DFT results

Q: What does r2SCAN+U give for Cu2FeO4Sr (P42/mmc)?
A: The formation enthalpy is -1.51 eV/atom.

Q: What does r2SCAN+U give for Ca2CrO4 (Cmce)?
A: The formation enthalpy is -2.82 eV/atom.

Q: What does HSE06 give for AgBe2InTe4 (I-4)?
A: The theoretical bandgap energy is 1.64 eV.

Q: What does HSE06 give for CaHgO2 (R-3m)?
A: The theoretical minimum direct band gap is 4.25 eV.